Simulation summary

According to DFT-LDA, InGa2AlO6 (space group R3, No. 146) (-3% biaxial strain parallel to (0001)) has a computed band gap E_g of 2.79 eV.